crystal, case, method, remark, ΔE_f(min) + ΔE_m(long-range) for charge state +1 [eV]
interstitial H in a-InGaZnO4 at a reduced density of 5.24 g/cm³, "structure 3, 168 atoms per cell, E_F = E_C, μ = ½E(H2)", HSE06 (relaxed in HSE06), "a learned potential made the glass; the activation energy is too high, to judge by measurements", 0.15